Simulation summary

Q: What does DFT (LDA) give for CaO [F-43m]?
A: The E − E_rocksalt is 265.6 meV atom⁻¹.

Task: estimate the PET-MAD-S 1.6 (machine-learned potential) result for hexagonal barium oxide [P63/m, no. 176].
Answer: E − E_rocksalt 159.8 meV atom⁻¹

Q: What does DFT-PBEsol give for cubic magnesium oxide [F-43m, no. 216]?
A: The E − E_rocksalt is 151.3 meV atom⁻¹.

Q: What does DFT-PBEsol give for hexagonal strontium oxide [P63/mmc, no. 194] (started as wurtzite)?
A: The E − E_rocksalt is 73.88 meV atom⁻¹.